formula	system	theory	remark	distance between the attacked and leaving Ge atoms [Å]	internuclear distance r between the target germanium and the molecule's hydrogen atom that attacks it [Å]	distance between the attacking H of the molecule and the transferred H [Å]	separation between the departing germanium and the hydrogen being transferred [Å]
a-GeSe	reaction Ge-Ge + H2 → Ge-H + H-Ge of one molecule with one Ge-Ge bond, at one 2.52 Å bond picked as typical, with the attacked Ge bonded to 4 Ge, and the leaving Ge to 2 Se and 2 Ge at angles of 85°, 114° and 120° to the bond, with the molecule beside it, before it reacts	r²SCAN+rVV10	a learned potential made the glass	2.53	3.90	0.75	3.73